Simulation summary

Formula  Space group  Functional  Remark  Hole mass (harmonic mean over directions) [m_e]
Al2Cu3ScO6  #164  LDA  doubtful  1.392